Calculated properties

Q: What does GGA-PBE give for rhombohedral GeTiO3 (No. 148)?
A: The mean atomic volume is 15.7 Å³ per atom.

Q: What does PET-OMat-S (machine-learned potential) give for tetragonal scandium orthotantalate (No. 119) (+3% uniaxial strain along [100])?
A: The mean atomic volume is 13.7 Å³ per atom.